{"formula": "Cs3Pr2TbTe6", "sg": "C2/m", "xc": "r²SCAN+rVV10", "conduction-band effective mass along b [m_0]": 0.42, "effective mass of electrons along the crystallographic a axis [m_0]": 0.42, "effective mass of electrons along the ab-plane normal [m_0]": 0.64}
{"formula": "C24H20BCs", "sg": "No. 121", "xc": "r²SCAN+rVV10", "mn* parallel to the (001) plane [m_0]": 4.7, "electron effective mass along [001] [m_0]": 2.5}